First-principles data

| Crystal | Symmetry | Functional | Density [g/cm³] | Mean distance to the closest neighbouring atom [Å] | Lattice parameter a [Å] | c-axis lattice parameter [Å] | avg. distance from As to its 4 NNs [Å] | avg. distance from P to its 4 NNs [Å] |
|---|---|---|---|---|---|---|---|---|
| In4Al4AsP3Sb4 | R3m | PBE | 4.431 | 2.523 | 8.670 | 21.11 | 2.625 | 2.566 |